With r2SCAN-D4//ωB97X-D3(BJ), we obtain for the gas-phase ion-pair formation e⁻ + Mg(NH2)(NHtBu) → Mg(NHtBu)⁺ (rearranged) + NH2⁻ + e⁻ (remark: not checked against measurements) a thermochemical threshold energy at 0 K of 9.48 eV.